DFT results

Ag2ZnSnS4 (P-42c) was studied in WC, where its electron effective mass equals 0.10 m₀.

Within optPBE-vdW, ZnAl2HfN4 (I-42m) is found to have an electron effective mass of 0.56 m₀.

9R perovskite BaSiO3 ((0001) in-plane biaxial strain of -0.75%) was studied in r2SCAN, where its electron effective mass equals 0.43 m₀.

monoclinic GeSi13 (Cm) (+1.6% uniaxial strain parallel to [010]) was studied in LAK, where its electron effective mass equals 0.29 m₀.